- Ba6SnO8 (Fm-3m): r²SCAN electron band mass 0.43 m_e
- cubic Ba4Al6O12Te (I-43m), on the lattice of Sr4Al6O12Te: GGA-PBEsol electron band mass 0.37 m_e
- tetragonal RbLiZnTe2 (I-4m2), on the lattice of KLiZnTe2: HSE electron band mass 0.19 m_e
- rhombohedral KBrF6 (R-3m): r²SCAN (remark: doubtful) electron band mass 3.15 m_e
- orthorhombic Tl2PdF3Br (Amm2), +2.25% shear strain between [001] and [100]: vdW-DF-cx electron band mass 0.92 m_e
- rhombohedral Ba4TiSn2RuO12 (R-3m): r²SCAN (remark: doubtful) electron band mass 3.95 m_e
- orthorhombic InGaS3 (Cmc21), +2.4% biaxial strain in the (010) plane: PBEsol+D3 electron band mass 0.18 m_e
- NaInS2 (I-42d): r²SCAN electron band mass 0.30 m_e